Calculated properties

Within r2SCAN meta-GGA, manganese cobalt boride (Mn$_{3}$Co$_{20}$B$_{6}$) (space group Fm$\bar{3}$m) is found to have a density of 8.23 g/cm³, an energy above competing phases of 44 meV/atom, a cohesive energy of 5.01 eV/atom and a states at Fermi level of 0.75 per eV per atom.